We ran r2SCAN+rVV10 on perovskite-type BaZrO₃ in which calcium replaces 4 of the barium atoms in 8 formula units (one quasi-random cell, stress-free, space group Pm) (remark: not checked against measurements) and found that its Δr_max(Ca) from the ideal site is 0.48 Å and its Δr_max(Zr) from the ideal site is 0.15 Å.